* Ba3O2At2 (space group C2/m, monoclinic): r²SCAN+rVV10 formation energy -2.46 eV/atom
* Y4O4Te3 (space group Amm2, orthorhombic): r²SCAN electron mass (along a) 0.10 m_e, electron mass (along b) 2.4 m_e, electron mass (along c) 8.7 m_e
* Na3MgCo2O6 (space group C2): HSE computed band gap 2.94 eV
* Tl3Bi2NpTe6 (space group C2/m, monoclinic): r²SCAN+rVV10 shifted to the HSE06 gap refractive index at 589 nm (at 29° from a) 5.49, refractive index at 589 nm (at 14° from b) 5.51, refractive index at 589 nm (at 9° from c) 5.73
* Sr2Al3Ge4 (space group Cmce, orthorhombic): r²SCAN colour CIELAB (L*) 82, colour CIELAB (a*) 0.00, colour CIELAB (b*) 1, colour CIELAB (C*) 1
* Ag6AuBi (space group P-6m2, hexagonal): r²SCAN shear modulus 22.4 GPa, Young's modulus 62.3 GPa, Poisson ratio 0.39, density 11.6 g/cm³, hydrostatic bulk modulus 92.9 GPa, universal anisotropy index 0.21
* Ruddlesden–Popper Sr2FeO3F: r²SCAN Neel temperature 395 K, mean field temperature 887 K, Curie Weiss temperature -816 K, magnon bandwidth 100 meV, fastest magnon speed 42 km/s; vs measured: Sr2FeO3F (K2NiF4 type): Néel temperature = 358 K
* NiZr3S6 (space group R-3): r²SCAN bulk modulus 69 GPa
* Sc6NiCu (space group I4/mmm, tetragonal): r²SCAN log moment slope with log volume -0.54, hydrostatic bulk modulus 68.4 GPa
* YAuO3 (space group P2_1/m, monoclinic): r²SCAN formation energy -2.07 eV/atom
* Ta4Sn (space group C2/m): r²SCAN plasma frequency 2.86 eV, rms Fermi velocity 2.65 ×10⁵ m/s, resistivity times mean free path 17.8 ×10⁻¹⁶ Ω m², lowest plasma frequency 2.55 eV, highest plasma frequency 3.34 eV, resistivity times mean free path along best axis 13.0 ×10⁻¹⁶ Ω m²
* Ba2Cu3MgF14 (space group P-1, triclinic): HSE computed band gap 1.95 eV
* ScMg14Ag (space group P4/mmm, tetragonal): r²SCAN volume 21.9 Å³/atom
* C16H17ClO (space group P-1, triclinic): r²SCAN+rVV10 nearest neighbours (C–H) 1.08 Å, nearest neighbours (C–O) 1.22 Å, nearest neighbours (C–C) 1.34 Å, nearest neighbours (C–Cl) 1.74 Å
* C5H11ClN4O (space group P21): HSE computed least direct gap 5.40 eV, computed band gap with spin-orbit coupling 5.32 eV
* Pd9InSn2 (space group P4/mmm, tetragonal): r²SCAN mean interband ε2 from 800 to 2500 nm 35
* Ac2Zr2O7 (space group Fd-3m, cubic): r²SCAN mean Bader basin volume (Ac) 21.1 Å³, mean Bader basin volume (Zr) 10.3 Å³, mean Bader basin volume (O) 14.9 Å³
* ScNi4Bi (space group F-43m, cubic): r²SCAN states at Fermi level with spin-orbit coupling 1.06 per eV per atom
* Ba2AgAu (space group Amm2, orthorhombic): r²SCAN computed band gap with spin-orbit coupling 0.00 eV
* SrIrGaSn (space group R3m): r²SCAN absorption of a small sphere in water (400 to 700 nm) 26 μm²/μm³, absorption of a small sphere in water (700 to 1350 nm) 5.8 μm²/μm³
* double perovskite Ca2CrTaO6: r²SCAN+U hole mass (along b) 2.7 m_e, hole mass (along a) 2.7 m_e
* Li2SeBr6 (space group P-31m, trigonal): r²SCAN+rVV10 energy above hull 5 meV/atom, cohesive energy 2.51 eV/atom, density 4.05 g/cm³
* Cs3AcAs2O6 (space group P-3m1, trigonal): r²SCAN electron mass (in the ab plane) 1.5 m_e, electron mass (along c) 5.1 m_e
* La2RhIrAs2O2 (space group P-4m2, tetragonal): r²SCAN electrons per atom (filled shells, O 2p) 4.7, band centre from the Fermi level (filled shells, O 2p) -4.45 eV
* Gd3BiO7 (space group P-1): r²SCAN gap slope with pressure 17.9 meV/GPa, computed gap slope with log volume -2.61 eV, computed least direct gap slope with log volume -2.42 eV, log moment slope with log volume 0.02, hydrostatic bulk modulus 146 GPa
* FrZnH3 (space group P21/c): r²SCAN distance to the next valence band 0.13 eV
* YCoZn4 (space group F-43m): r²SCAN field gradient Vzz (Y) -0.61 ×10²¹ V/m², field gradient's asymmetry (Y) 0.00, field gradient Vzz (Co) 0.19 ×10²¹ V/m², field gradient's asymmetry (Co) 0.00, quadrupole coupling size (Co) 1.94 MHz, highest NQR line (Co) 0.416 MHz
* Yb2Cu2Al (space group Immm, orthorhombic): r²SCAN reflectance (450 nm) 67 %, reflectance (550 nm) 71 %, reflectance (633 nm) 71 %, reflectance (650 nm) 71 %
* Mg3Ag7Ga2 (space group I4/mmm, tetragonal): r²SCAN electrons per atom (filled shells, Ag 4d) 9.8, band centre from the Fermi level (filled shells, Ag 4d) -5.30 eV, electrons per atom (filled shells, Ga 4s) 1.6, band centre from the Fermi level (filled shells, Ga 4s) -6.45 eV, electrons per atom (filled shells, Ga 4p) 3.1, band centre from the Fermi level (filled shells, Ga 4p) -3.10 eV
* Lu5Sn3O (space group I4/mcm, tetragonal): r²SCAN states at the Fermi level 0.39 per eV per atom
* Ni2PdF6 (space group P4_2/mnm, tetragonal): r²SCAN+U distance to the next valence band of its spin 0.04 eV
* Li2Ga2GeS6 (space group Fdd2): r²SCAN shifted to the HSE06 gap refractive index at 589 nm (along a) 2.29, refractive index at 589 nm (along b) 2.26, refractive index at 589 nm (along c) 2.27